First-principles data

r2SCAN meta-GGA run on La3Mg2Ga9 intermetallic in Immm finished: mean Bader charge (La) = 1.31 e, mean Bader charge (Mg) = 1.47 e, mean Bader charge (Ga) = -0.76 e
r2SCAN+rVV10 run on TlAgHgTe2 in C2/m finished: mean Bader charge (Tl) = 0.46 e, mean Bader charge (Ag) = 0.10 e, mean Bader charge (Hg) = 0.14 e, mean Bader charge (Te) = -0.35 e
r2SCAN meta-GGA run on Mg6AuGa intermetallic in I4/mmm finished: mean Bader charge (Mg) = 0.83 e, mean Bader charge (Au) = -3.04 e, mean Bader charge (Ga) = -1.94 e
r2SCAN meta-GGA run on YAl11 intermetallic in I4_1/amd finished: mean Bader charge (Y) = 1.64 e, mean Bader charge (Al) = -0.15 e
r2SCAN meta-GGA run on BaPd2AgIn4 in R-3m finished: mean Bader charge (Ba) = 1.24 e, mean Bader charge (Pd) = -0.80 e, mean Bader charge (Ag) = -0.24 e, mean Bader charge (In) = 0.15 e
r2SCAN meta-GGA run on BaMg6Ga4 in P-6m2 finished: mean Bader charge (Ba) = 1.11 e, mean Bader charge (Mg) = 1.41 e, mean Bader charge (Ga) = -2.39 e
r2SCAN meta-GGA run on Mg5TiRh6 intermetallic in Cmmm finished: mean Bader charge (Mg) = 1.58 e, mean Bader charge (Ti) = 1.52 e, mean Bader charge (Rh) = -1.57 e
r2SCAN+rVV10 run on C4H4AgF4N2NbO in Cmce finished: mean Bader charge (Ag) = 0.71 e, mean Bader charge (Nb) = 3.03 e, mean Bader charge (C) = 0.55 e, mean Bader charge (O) = -1.13 e, mean Bader charge (N) = -1.28 e, mean Bader charge (H) = 0.15 e
r2SCAN meta-GGA run on Ta2Ru3Pd3 intermetallic in Pmmm finished: mean Bader charge (Ta) = 1.49 e, mean Bader charge (Ru) = -0.42 e, mean Bader charge (Pd) = -0.58 e
r2SCAN+U+rVV10 run on barium cobalt bromide (Ba2CoBr6) in P2_1/c finished: mean Bader charge (Ba) = 1.57 e, mean Bader charge (Co) = 1.13 e, mean Bader charge (Br) = -0.71 e
r2SCAN+U run on RaMn(SO4)2 in C2/m finished: mean Bader charge (Ra) = 1.76 e, mean Bader charge (Mn) = 1.66 e, mean Bader charge (S) = 4.09 e, mean Bader charge (O) = -1.45 e
r2SCAN+U+rVV10 run on thallium silver copper bromide (Tl2AgCuBr6) in P2_1/c finished: mean Bader charge (Tl) = 0.74 e, mean Bader charge (Ag) = 0.64 e, mean Bader charge (Cu) = 0.72 e, mean Bader charge (Br) = -0.47 e
r2SCAN+rVV10 run on SeAtCl in P1 finished: mean Bader charge (Se) = 0.17 e, mean Bader charge (At) = 0.29 e, mean Bader charge (Cl) = -0.46 e
r2SCAN+rVV10 run on C4H16B2N2 in P-1 finished: mean Bader charge (C) = 0.31 e, mean Bader charge (H) = -0.14 e, mean Bader charge (B) = 2.03 e, mean Bader charge (N) = -1.53 e
r2SCAN+rVV10 run on 2H-chromium disulfide finished: mean Bader charge (Cr) = 1.28 e, mean Bader charge (S) = -0.64 e
r2SCAN+rVV10 run on C10H11BrN3O3Re in P-1 finished: mean Bader charge (Re) = 1.52 e, mean Bader charge (C) = 0.47 e, mean Bader charge (O) = -1.21 e, mean Bader charge (N) = -1.04 e, mean Bader charge (H) = 0.11 e, mean Bader charge (Br) = -0.62 e
r2SCAN meta-GGA run on Sc3CrRu4 intermetallic in P4/mmm finished: mean Bader charge (Sc) = 1.47 e, mean Bader charge (Cr) = 0.82 e, mean Bader charge (Ru) = -1.31 e
r2SCAN+rVV10 run on Rb2PdBr4Cl2 in I4/mmm finished: mean Bader charge (Rb) = 0.86 e, mean Bader charge (Pd) = 0.82 e, mean Bader charge (Br) = -0.39 e, mean Bader charge (Cl) = -0.49 e
r2SCAN+rVV10 run on nickel iridium telluride (Ni3IrTe8) in C2/m finished: mean Bader charge (Ni) = 0.07 e, mean Bader charge (Ir) = -0.42 e, mean Bader charge (Te) = 0.02 e
r2SCAN meta-GGA run on ScHf3Mn8 intermetallic in Cm finished: mean Bader charge (Sc) = 1.46 e, mean Bader charge (Hf) = 1.12 e, mean Bader charge (Mn) = -0.60 e
r2SCAN+rVV10 run on C23H24Cl2CoN5O2P in P1 finished: mean Bader charge (N) = -1.21 e, mean Bader charge (H) = 0.10 e, mean Bader charge (Co) = 1.30 e, mean Bader charge (C) = 0.14 e, mean Bader charge (P) = 3.39 e, mean Bader charge (O) = -1.38 e
r2SCAN meta-GGA run on Cu2SeS in P-4m2 finished: mean Bader charge (Cu) = 0.57 e, mean Bader charge (Se) = -0.45 e, mean Bader charge (S) = -0.70 e
r2SCAN meta-GGA run on Hf4BN2 in Cmcm finished: mean Bader charge (Hf) = 1.52 e, mean Bader charge (B) = -2.11 e, mean Bader charge (N) = -1.99 e
r2SCAN meta-GGA run on Sm2Pr2O4Se3 in Amm2 finished: mean Bader charge (Pr) = 2.10 e, mean Bader charge (Sm) = 2.10 e, mean Bader charge (O) = -1.40 e, mean Bader charge (Se) = -0.94 e
r2SCAN+rVV10 run on C10H11AuIN3 in P-1 finished: mean Bader charge (Au) = 0.09 e, mean Bader charge (C) = 0.25 e, mean Bader charge (N) = -0.99 e, mean Bader charge (H) = 0.07 e, mean Bader charge (I) = -0.34 e
r2SCAN meta-GGA run on Cs2Tl3Bi intermetallic in C2/c finished: mean Bader charge (Cs) = 0.70 e, mean Bader charge (Tl) = -0.23 e, mean Bader charge (Bi) = -0.71 e
r2SCAN meta-GGA run on nickel platinum selenide (Ni4PtSe8) in C2/m finished: mean Bader charge (Ni) = 0.51 e, mean Bader charge (Pt) = 0.07 e, mean Bader charge (Se) = -0.26 e
r2SCAN meta-GGA run on RuPd12Pt3 intermetallic in P4/mmm finished: mean Bader charge (Ru) = 0.44 e, mean Bader charge (Pd) = 0.02 e, mean Bader charge (Pt) = -0.24 e
r2SCAN meta-GGA run on lanthanum thulium oxide (LaTmO3) in Pnma finished: mean Bader charge (La) = 2.11 e, mean Bader charge (Tm) = 2.16 e, mean Bader charge (O) = -1.42 e
r2SCAN meta-GGA run on Y4GePSe2 in P2/m finished: mean Bader charge (Y) = 1.78 e, mean Bader charge (Ge) = -2.12 e, mean Bader charge (P) = -2.01 e, mean Bader charge (Se) = -1.50 e
r2SCAN meta-GGA run on rubidium thallium zinc fluoride (Rb2TlZn2F7) in I4/mmm finished: mean Bader charge (Rb) = 0.90 e, mean Bader charge (Tl) = 0.89 e, mean Bader charge (Zn) = 1.51 e, mean Bader charge (F) = -0.81 e
r2SCAN meta-GGA run on Ca5Rh12Ga7 in R-3m finished: mean Bader charge (Ca) = 1.39 e, mean Bader charge (Rh) = -0.79 e, mean Bader charge (Ga) = 0.35 e